DFT results

DFT (r2SCAN) predicts that the (1 1 0) face of AlAs$_4$CuSi$_2$ (I$\bar{4}$, tetragonal) (remark: may be polar) has an E$_{surf}$ of 0.8 J/m^2.

DFT (r2SCAN) gives NbMo2TcGa3Al17 (P312) a magnetization M of 0.0 μB/atom.

DFT (r2SCAN) predicts that Al$_2$Ca$_2$FInO$_{12}$Si$_3$ (P2$_1$/m, monoclinic) has an E$_{form}$ of -3.1 eV per atom.

Boltzmann equation in r²SCAN+rVV10 predicts that KAl2GeAs (P63mc) (temperature: 300) has a mean κ$_{lat}$ at T = 300 K obtained by solving the phonon Boltzmann equation with r2SCAN force constants of 6.16 W/m-K, a smallest principal value of the lattice thermal conductivity tensor at 300 K from r²SCAN with van der Waals interactions of 1.90 W/m-K, a κ$_L$,max/κ$_L$,min (r2SCAN+vdW, 300 K) of 4.4, a mode-averaged phonon linewidth normalized by frequency at 300 K in r2SCAN with van der Waals corrections of 1.3 % and a coherence fraction κ$_C$/(κ$_P$ + κ$_C$) at 300 K from r2SCAN BTE calculations of 1.55 %.

DFT (r2SCAN) predicts that OSc$_2$ (Fd$\bar{3}$m, cubic) has an E$_{form}$ of -2.1 eV per atom.

r²SCAN+rVV10 gives Cu3TiTe4 (P-43m) an E$_{form}$ of -0.4 eV per atom.

Boltzmann equation in r²SCAN+U predicts that CrO$_4$W (Cmmm, orthorhombic) (temperature: 300) (remark: without scattering by spins) has an average κ$_{lat}$ (r2SCAN+U, 300 K) of 41.3 W/m-K, a κ$_{lat}$ along the lowest-conductivity axis (T = 300 K, BTE, r²SCAN+U) of 29.93 W/m-K and a κ$_L$,max/κ$_L$,min at 300 K from the r²SCAN+U phonon BTE of 2.09.

r²SCAN+rVV10 predicts that the (11-20) surface of Ag3Au3Ge10P12 (R3m) has a work function of 4.9 eV.

DFT (r2SCAN) predicts that the (1 0 2) face of Ni$_3$Si$_2$ (P2$_1$/m, monoclinic) (no spin) has a work function of 4.6 eV.

r²SCAN+rVV10 predicts that PrTbTe₂ (R3̄m) (remark: 4f moments left out) has a magnetization M of 0.0 μB/atom.

DFT (r2SCAN) predicts that C$_7$Mo$_4$Ti$_3$ (P3m1, trigonal) has a shear modulus G of 220 GPa and an E of 535 GPa.

r²SCAN with the gap of HSE06, with independent particles gives ordered Ga$_{0.6}$Al$_{1.4}$Se$_3$ (Cm, monoclinic) (gap: HSE06) a thickness giving an optical density (OD) of 3 at a wavelength of 193 nm of 80 nm, a thin-film refractive index (n) at λ = 193 nm of 2.17 and a film k at 193 nm of 1.30.